Computed values

Crystal & Space group & System & Theory & Result \\
\hline
tantalum tungsten molybdenum phosphide (TaWMo$_{4}$P$_{6}$) & P1, triclinic & - & r²SCAN & density of states within about 0.4 eV of the Fermi level 0.427 states/eV per atom \\
Ni4Cu3Al & I4/mmm & - & GGA-PBEsol & bulk modulus 194 GPa \\
AlIn$_3$As$_4$ & R$\bar{3}$m, no. 166 & Sn-for-In substitution (site 2 of 2), 1 in every 12 substituted & DFT-LDA & density of states within about 0.4 eV of the Fermi level 0.471 states/eV per atom \\
Al$_5$CuPtCo (110) surface & P4mm, no. 99 & 10.0 Å thick film & r2SCAN+rVV10 & work function 4.76 eV \\